First-principles data

Formula & Space group & System & Theory & Calculated energy band gap [eV] \\
\hline
Au4In3SbO8 & R-3m & - & r²SCAN & 1.64 \\
Mn3Sn & P63/mmc & (10-10) surface, 9.3 Å film & r²SCAN & 0.00 \\
RbCaVCl$_6$ & P312 & - & PBEsol & 0.00 \\
Y$_3$Te$_2$Se & I4/mmm & (110) surface plane, 11.8 Å thick film & HISS & 0.00 \\
Ru$_2$NiCu$_5$ & P3m1 & (11$\bar{2}$0) surface plane, 6.4 Å thick film & HISS & 0.00 \\
Bi3AsS3 & P21/m & (010) surface, 8.2 Å film & HISS & 1.11 \\
Co$_3$RuAg$_6$Cu$_6$ & Pm & - & r²SCAN & 0.00 \\
antifluorite dimagnesium carbide & - & (111) surface plane, 12.5 Å thick film & BEEF-vdW & 0.56 \\